First-principles data

Nb₄Ga₃Al in Pmmm | PBEsol | volume: 16.1 Å³/atom
FeScO₃ in R32, pressure: 4 GPa | CHGNet 0.3.0 (machine-learned potential) | volume: 11.0 Å³/atom